First-principles data

We ran r2SCAN-D4//ωB97X-D3(BJ) on the gas-phase reaction CoCp2 + Si(OCH3)(OSiH3)3 → Co(CH3O)Cp + Si(OSiH3)3(cyclo[CHCHCHCHCH]) (second reactant: a molecular model of a methoxy group; surface modeled: silica) (remark: not checked against measurements; the saddle lies below the separated products; another of the model's groups binds in the highest saddle, which may lie too low) and found that its activation enthalpy at 298 K (from separated reactants, quartet path) is 157.6 kJ/mol.
We ran ωB97M-V//ωB97X-D3(BJ) on the homogeneous gas-phase protolytic reaction between Ti(CH3)Cl3 and CH3OH producing Ti(CH3O)Cl3 and CH4 (remark: this method missed its lab check on activation energies) and found that its activation enthalpy at 298 K (from separated reactants, singlet path) is 39.8 kJ/mol.
We ran PBE0-D3(BJ)//ωB97X-D3(BJ) on the gas-phase protolysis MoHCp(CO)3 + HCl → MoHCl(CO)3 + CpH (remark: the same calculation in ωB97M-V missed its lab check on activation energies) and found that its activation enthalpy at 298 K (from separated reactants, singlet path) is 133.1 kJ/mol.
When AlH(CH3)2 + CH3CH(CH3)OH → Al(CH3CH(CH3)O)(CH3)2 + H2 (protonolysis, gas phase) is calculated with r2SCAN-D4//ωB97X-D3(BJ) (remark: the same calculation in ωB97M-V missed its lab check on activation energies), the activation enthalpy at 298 K (from separated reactants, singlet path) is -57.7 kJ/mol.